Computed values

Within r²SCAN, the Al_B–V_N center in hexagonal BN (at the measured lattice, charge +1, atom: B with 2 N at 1.40 to 1.43 Å, 1.5 Å from the defect) (remark: the vacancy's electrons may be shared out unevenly) is found to have a B Bader charge q (ground state) of 1.46 e and a shift in the QTAIM atomic charge of B from its value in the defect-free crystal of -0.76 e.